Task: estimate the r²SCAN result for a gold atom occupying a hafnium lattice site in monoclinic HfO2 [P21/c] (N↑ − N↓ equivalent to 1 μB at q = -4 and 0 μB at q = -5) (remark: it has rearranged away from the named sites; one charge is never the lowest (negative U); an unsure charge correction; such barriers missed their lab check, and real ones can be far lower).
Answer: classical electron capture barrier at charge -4 from the configuration coordinate diagram 0.00 eV and Marcus electron-capture barrier, q = -4 0.00 eV